First-principles data

With r²SCAN, we obtain for Cs2HfO3 [Cmcm] a net magnetization of 0.00 μB per atom.

Calculations on Pb2(PF6)F3 [P321] (wavelength: 1064) with crystal optics for second-harmonic generation (r2SCAN+rVV10's bands, shifted to HSE06's gap) yield a SHG walk-off angle (best PM direction, 1064 nm fundamental) of 0.6 deg, a birefringence at 1064 nm of 0.021 and a shortest phase-matching SHG output wavelength of 469 nm.

Calculations on HF [Cmc21] with r²SCAN (remark: without LO-TO splitting) yield a highest phonon wavenumber at q = 0 (without LO–TO splitting) of 3205 cm⁻¹.

With r²SCAN, we obtain for LaNiSn [Pnma] a volume of 22.4 Å^3/atom.